Calculated properties

| compound | space group | case | theory | electronic density of states near the Fermi level (within about 0.2 eV) [states/eV per atom] |
|---|---|---|---|---|
| LaPt2GeSi | Pmm2 | (010) surface, 10.8 Å film | DFT-PBE | 0.451 |